Computed values

hybrid DFT (HSE06) run on GeICl2 [#12] finished: theoretical minimum direct energy gap = 3.29 eV
HSE06+D3 run on Sr(IO3)2 [#143] finished: theoretical minimum direct energy gap = 5.49 eV, density ρ = 4.97 g/cm³, energy relative to competing phases = 54 meV atom⁻¹; vs observed: Sr(IO3)2 (P-1): density 5.04 g/cm³
r2SCAN+rVV10 run on Sr(OH)I [#62] finished: theoretical minimum direct energy gap = 4.61 eV
DFT (r2SCAN) run on Li2Te [#62] finished: theoretical minimum direct energy gap = 3.25 eV
hybrid DFT (HSE06) run on RbLuSe2 [P63/mmc] finished: theoretical minimum direct energy gap = 3.18 eV
hybrid DFT (HSE06) run on RbBe4As3 [#123] finished: theoretical minimum direct energy gap = 1.46 eV
r2SCANh run on CsAgCl3 [#139] finished: theoretical minimum direct energy gap = 0.28 eV, density ρ = 4.03 g/cm³
hybrid DFT (HSE06) run on Ba2ThP2S [#164] finished: theoretical minimum direct energy gap = 1.47 eV